Computed values

| Crystal | Case | Method | Remark | Segregation energy E<sub>seg</sub> (zero: solute substituting in bulk TaN, negative: bound) [eV] |
|---|---|---|---|---|
| Al_Ta substitutional defect at the (10-12) twin boundary in WC-type TaN | replacing Ta at the most compressed boundary site, coverage of one solute atom per 0.69 nm² | DFT-r2SCAN | not checked against measurements | 0.15 |